## YAuAl₄Ge₂ (space group R3̄m, rhombohedral)
r²SCAN results
average volume of yttrium atoms by Bader partitioning: 16.6 Å³
average volume of gold atoms by Bader partitioning: 39.3 Å³
average volume of aluminum atoms by Bader partitioning: 8.1 Å³
average volume of germanium atoms by Bader partitioning: 34.9 Å³

## K4AgBr5 (space group I4)
r2SCAN+rVV10 results
average volume of potassium atoms by Bader partitioning: 21.5 Å³
average volume of silver atoms by Bader partitioning: 22.9 Å³
average volume of bromine atoms by Bader partitioning: 43.0 Å³

## TiMnPt6 (space group P63/mmc)
r²SCAN results
average volume of titanium atoms by Bader partitioning: 8.8 Å³
average volume of manganese atoms by Bader partitioning: 9.5 Å³
average volume of platinum atoms by Bader partitioning: 17.0 Å³

## Y₃IrAu₂ (space group P4/mmm, tetragonal)
r²SCAN results
average volume of yttrium atoms by Bader partitioning: 14.9 Å³
average volume of iridium atoms by Bader partitioning: 28.4 Å³
average volume of gold atoms by Bader partitioning: 29.4 Å³

## Ba5Al2Sn5 (space group C2/m)
r²SCAN results
average volume of barium atoms by Bader partitioning: 31.2 Å³
average volume of aluminum atoms by Bader partitioning: 20.2 Å³
average volume of tin atoms by Bader partitioning: 49.1 Å³

## Rh5Ir (space group Amm2)
r²SCAN results
average volume of rhodium atoms by Bader partitioning: 13.6 Å³
average volume of iridium atoms by Bader partitioning: 15.1 Å³

## B2 ScCd (space group Pm-3m)
r²SCAN results
average volume of scandium atoms by Bader partitioning: 13.2 Å³
average volume of cadmium atoms by Bader partitioning: 30.5 Å³

## Au₂GaBr₆ (space group C2/c, monoclinic)
r2SCAN+rVV10 results
average volume of gold atoms by Bader partitioning: 25.5 Å³
average volume of gallium atoms by Bader partitioning: 13.2 Å³
average volume of bromine atoms by Bader partitioning: 35.4 Å³

## skutterudite UPt₄Ge₁₂
r²SCAN results
average volume of uranium atoms by Bader partitioning: 23.1 Å³
average volume of platinum atoms by Bader partitioning: 21.8 Å³
average volume of germanium atoms by Bader partitioning: 17.6 Å³

## C₂₂H₃₀N₁₂O₈Zn (space group P1̄, triclinic)
r2SCAN+rVV10 results
average volume of zinc atoms by Bader partitioning: 9.1 Å³
average volume of carbon atoms by Bader partitioning: 8.8 Å³
average volume of oxygen atoms by Bader partitioning: 17.2 Å³
average volume of nitrogen atoms by Bader partitioning: 12.7 Å³
average volume of hydrogen atoms by Bader partitioning: 4.9 Å³

## Tl₃Bi₂NpTe₆ (space group C2/m, monoclinic)
r2SCAN+rVV10 results
average volume of thallium atoms by Bader partitioning: 32.0 Å³
average volume of bismuth atoms by Bader partitioning: 26.9 Å³
average volume of neptunium atoms by Bader partitioning: 24.3 Å³
average volume of tellurium atoms by Bader partitioning: 41.4 Å³

## Hf₄C₂Te (space group R3̄m, rhombohedral)
r²SCAN results
average volume of hafnium atoms by Bader partitioning: 15.8 Å³
average volume of carbon atoms by Bader partitioning: 14.9 Å³
average volume of tellurium atoms by Bader partitioning: 27.3 Å³

## MgMnV(PO₄)₂F₂ (space group P1, triclinic)
r2SCAN+U results
average volume of magnesium atoms by Bader partitioning: 5.0 Å³
average volume of manganese atoms by Bader partitioning: 8.0 Å³
average volume of vanadium atoms by Bader partitioning: 7.8 Å³
average volume of phosphorus atoms by Bader partitioning: 2.8 Å³
average volume of oxygen atoms by Bader partitioning: 15.3 Å³
average volume of fluorine atoms by Bader partitioning: 13.8 Å³

## BaCa₃Pd (space group Pm3̄m, cubic)
r²SCAN results
average volume of barium atoms by Bader partitioning: 45.9 Å³
average volume of calcium atoms by Bader partitioning: 24.0 Å³
average volume of palladium atoms by Bader partitioning: 77.5 Å³

## CaPd₂SnSb (space group P4/nmm, tetragonal)
r²SCAN results
average volume of calcium atoms by Bader partitioning: 15.0 Å³
average volume of palladium atoms by Bader partitioning: 23.0 Å³
average volume of tin atoms by Bader partitioning: 23.5 Å³
average volume of antimony atoms by Bader partitioning: 26.3 Å³

## CaMg₁₄Co (space group Pm, monoclinic)
r²SCAN results
average volume of calcium atoms by Bader partitioning: 15.5 Å³
average volume of magnesium atoms by Bader partitioning: 21.5 Å³
average volume of cobalt atoms by Bader partitioning: 45.9 Å³

## Mg₃Ni₂Pd (space group P4/mmm, tetragonal)
r²SCAN results
average volume of magnesium atoms by Bader partitioning: 5.4 Å³
average volume of nickel atoms by Bader partitioning: 22.5 Å³
average volume of palladium atoms by Bader partitioning: 25.2 Å³

## K₂MoF₅ (space group C2/c, monoclinic)
r2SCAN+U results
average volume of potassium atoms by Bader partitioning: 19.7 Å³
average volume of molybdenum atoms by Bader partitioning: 13.3 Å³
average volume of fluorine atoms by Bader partitioning: 16.5 Å³

## Sc2IrPtIn4 (space group Amm2)
r²SCAN results
average volume of scandium atoms by Bader partitioning: 12.3 Å³
average volume of iridium atoms by Bader partitioning: 25.8 Å³
average volume of platinum atoms by Bader partitioning: 26.0 Å³
average volume of indium atoms by Bader partitioning: 22.0 Å³

## CsCoAmS₃ (space group Cmcm, orthorhombic)
r2SCAN+rVV10 results
average volume of cesium atoms by Bader partitioning: 36.6 Å³
average volume of cobalt atoms by Bader partitioning: 12.9 Å³
average volume of americium atoms by Bader partitioning: 19.2 Å³
average volume of sulfur atoms by Bader partitioning: 30.4 Å³

## Rb₂CaH₂F₂ (space group I4/mmm, tetragonal)
r²SCAN results
average volume of rubidium atoms by Bader partitioning: 27.8 Å³
average volume of calcium atoms by Bader partitioning: 12.9 Å³
average volume of hydrogen atoms by Bader partitioning: 14.3 Å³
average volume of fluorine atoms by Bader partitioning: 19.2 Å³

## Sr₃Cu₂In₄ (space group C2/m, monoclinic)
r²SCAN results
average volume of strontium atoms by Bader partitioning: 20.5 Å³
average volume of copper atoms by Bader partitioning: 25.4 Å³
average volume of indium atoms by Bader partitioning: 33.2 Å³

## Sr₂PdCuSb₂ (space group P6̄m2, hexagonal)
r2SCAN+rVV10 results
average volume of strontium atoms by Bader partitioning: 19.9 Å³
average volume of palladium atoms by Bader partitioning: 26.3 Å³
average volume of copper atoms by Bader partitioning: 20.7 Å³
average volume of antimony atoms by Bader partitioning: 35.8 Å³

## Na₂Mn₂OSe₂ (space group I4/mmm, tetragonal)
r²SCAN results
average volume of sodium atoms by Bader partitioning: 9.3 Å³
average volume of manganese atoms by Bader partitioning: 11.3 Å³
average volume of oxygen atoms by Bader partitioning: 13.0 Å³
average volume of selenium atoms by Bader partitioning: 37.2 Å³

## C₁₈H₁₂N₂O₄Zn (space group P1̄, triclinic)
r2SCAN+rVV10 results
average volume of nitrogen atoms by Bader partitioning: 13.7 Å³
average volume of hydrogen atoms by Bader partitioning: 6.0 Å³
average volume of zinc atoms by Bader partitioning: 9.3 Å³
average volume of carbon atoms by Bader partitioning: 10.3 Å³
average volume of oxygen atoms by Bader partitioning: 15.9 Å³

## CoPaF₆ (space group R3̄, rhombohedral)
r2SCAN+U results
average volume of cobalt atoms by Bader partitioning: 9.1 Å³
average volume of protactinium atoms by Bader partitioning: 18.3 Å³
average volume of fluorine atoms by Bader partitioning: 16.5 Å³

## Sc₅MgAl₄ (space group P4/mmm, tetragonal)
r²SCAN results
average volume of scandium atoms by Bader partitioning: 13.5 Å³
average volume of magnesium atoms by Bader partitioning: 15.9 Å³
average volume of aluminum atoms by Bader partitioning: 27.6 Å³

## MnAl₂WO₈ (space group Cmmm, orthorhombic)
r2SCAN+U results
average volume of manganese atoms by Bader partitioning: 6.7 Å³
average volume of aluminum atoms by Bader partitioning: 3.2 Å³
average volume of tungsten atoms by Bader partitioning: 8.3 Å³
average volume of oxygen atoms by Bader partitioning: 11.8 Å³

## LiCaCoF₆ (space group C2/c, monoclinic)
r2SCAN+U results
average volume of lithium atoms by Bader partitioning: 2.9 Å³
average volume of calcium atoms by Bader partitioning: 12.0 Å³
average volume of cobalt atoms by Bader partitioning: 7.1 Å³
average volume of fluorine atoms by Bader partitioning: 14.6 Å³

## HoPaN2Se (space group I4mm)
r²SCAN results
average volume of holmium atoms by Bader partitioning: 14.9 Å³
average volume of protactinium atoms by Bader partitioning: 18.4 Å³
average volume of nitrogen atoms by Bader partitioning: 12.6 Å³
average volume of selenium atoms by Bader partitioning: 32.5 Å³

## SrCa₂BN₃ (space group P4/mmm, tetragonal)
r²SCAN results
average volume of strontium atoms by Bader partitioning: 16.7 Å³
average volume of calcium atoms by Bader partitioning: 14.0 Å³
average volume of boron atoms by Bader partitioning: 3.9 Å³
average volume of nitrogen atoms by Bader partitioning: 20.7 Å³

## Ca₂Au₃ZnGa₄ (space group P4̄m2, tetragonal)
r²SCAN results
average volume of calcium atoms by Bader partitioning: 14.4 Å³
average volume of gold atoms by Bader partitioning: 27.6 Å³
average volume of zinc atoms by Bader partitioning: 17.3 Å³
average volume of gallium atoms by Bader partitioning: 17.5 Å³